Simulation summary

## monoclinic C<sub>8</sub>H<sub>12</sub>ClN<sub>3</sub>O<sub>3</sub>S [P2<sub>1</sub>, no. 4]
r2SCAN+rVV10 shifted to the HSE06 gap results
refractive index at long wavelengths: 1.74
electronic permittivity: 3.02
refractive index at 589 nm: 1.77
birefringence at long wavelengths: 0.029
birefringence at 589 nm: 0.033
Abbe number: 29

## monoclinic CsCuCo<sub>2</sub>Cl<sub>6</sub> [C2/c, no. 15]
r2SCAN+U+rVV10 results
electrons per atom (filled shells, Cl 3p): 5.6
band centre from the valence band top (filled shells, Cl 3p): -3.92 eV

## monoclinic RbMgVI<sub>6</sub> [C2, no. 5]
r2SCAN+U+rVV10 results
sizes of spin moments (with spin-orbit coupling, V): 2.02 μB
net spin moment (with spin-orbit coupling): 2.01 μB per formula unit

## tetragonal Rb<sub>2</sub>NaTiOF<sub>5</sub> [I4mm, no. 107]
r2SCAN results
electrons per atom (filled shells, Rb 4p): 6.0
band centre from the valence band top (filled shells, Rb 4p): -7.70 eV
electrons per atom (filled shells, Ti 3d): 1.9
band centre from the valence band top (filled shells, Ti 3d): -2.44 eV
electrons per atom (filled shells, O 2p): 4.8
band centre from the valence band top (filled shells, O 2p): -0.38 eV